Calculated properties

Pt1 Sn1 Y1 (F-43m)
functional: LDA
remark: doubtful: it includes the strain energy of another functional's geometry
E_f: -1.1 eV atom⁻¹

Fe1 Ni1 O8 V2 (C2/m)
functional: PBE+U
E_f: -1.9 eV atom⁻¹

Li2 Pt1 (P6/mmm)
functional: PBE
E_f: -0.5 eV atom⁻¹

CdPt2 (Fd-3m)
functional: PET-OMAD-S (machine-learned potential)
E_f: -0.2 eV atom⁻¹